Simulation summary

W3Te (Pm-3n, No. 223); DFT-r2SCAN; formation energy 0.87 eV/atom
La6As3P (Cm); DFT-PBEsol; formation energy -1.16 eV/atom
Ni3NCl2I (Pm, No. 6); DFT-PBEsol; formation energy -0.23 eV/atom
Cd2HgSnS4 (Pmm2, No. 25); r2SCAN+SOC; formation energy -0.48 eV/atom
Ta2Nb4C3N3 (P3m1, No. 156); rMS-RPBEl; formation energy -0.75 eV/atom
Hf2MoTiN2 (Amm2, No. 38); r2SCAN+D3(BJ); formation energy -1.19 eV/atom
Hf2SnSiO8 (Cmm2, No. 35); BEEF-vdW; formation energy -2.76 eV/atom
magnesium gallium oxide (Cmcm, No. 63); DFT-HSE06; formation energy -2.12 eV/atom